transition-state theory on r²SCAN+rVV10 (no better than guessing on published processes) run on clean Cu(111) vs. amorphous SiO2 with 4.1 OH/nm², initial uptake of (cyclopentadienyl)trimethoxohafnium after the inhibitor bis(dimethylamino)dimethylsilane (100 Pa; a layer with a one-molecule gap in each cell wherever it stays), P_prec = 10 Pa (remark: this method missed its lab check on sticking probabilities; first steps on ideal surfaces, not a film's selectivity; one patch of a glass that a learned potential made; the limits are for a further step that takes 1 s or no time; the slab has a lower form; this approach missed its lab check on selectivity; uptake on SiO2 is rough) finished: lower limit of log10 of the uptake-rate ratio Cu(111)/SiO2 at 150 °C = 0.5, lower limit of log10 of the uptake-rate ratio Cu(111)/SiO2 at 250 °C = -1.6, lower limit of log10 of the uptake-rate ratio Cu(111)/SiO2 at 350 °C = -2.1, upper bound for the uptake rate on Cu(111) relative to that on SiO2, as log10, at 150 °C = 2.0, upper bound for the uptake rate on Cu(111) relative to that on SiO2, as log10, at 250 °C = 2.2, upper bound for the uptake rate on Cu(111) relative to that on SiO2, as log10, at 350 °C = 2.1